We ran DFT (r2SCAN) on aluminum nitride (P6₃mc) (wurtzite-type, compressed along [21̄1̄0] with transverse and shear stresses relaxed to zero) (remark: on a k-mesh that may miss the band edges) and found that its calculated E_gap (compressive strain = 0%) is 4.93 eV, its calculated E_gap (compressive strain = 0.8%) is 4.99 eV, its calculated E_gap (compressive strain = 2%) is 5.08 eV, its calculated E_gap (compressive strain = 4%) is 5.04 eV, its calculated E_gap (compressive strain = 6%) is 4.92 eV and its calculated E_gap (compressive strain = 8%) is 4.76 eV. We ran DFT (r2SCAN) on an O atom (bonded to 1 In and 3 Zn; 3.14 Å from the defect) at interstitial H (charge -1; as H on metal; nearest metals Zn at 1.6 Å, Zn at 1.8 Å, In at 2.7 Å, In at 2.7 Å and Zn at 3.2 Å) in amorphous InGaZnO4 (remark: such values missed their lab check; a learned potential made the glass; usually not the lowest form at this charge; includes a lasting rearrangement of the glass) and found that its electric quadrupole coupling constant C_Q of the O-17 nucleus is 4.12 MHz and its EFG asymmetry parameter η is 0.36. We ran ωB97M-V//ωB97X-D3(BJ) on cleavage of the SnHF–F bond in gas-phase SnHF₂ (remark: not checked against measurements) and found that its bond cleavage energy at 0 K is 3.48 eV. When the gas-phase dissociation AlHBr⁻ → AlH⁻ + Br is calculated with ωB97M-V//ωB97X-D3(BJ) (remark: not checked against measurements), the energy of dissociation at 0 K is 4.49 eV.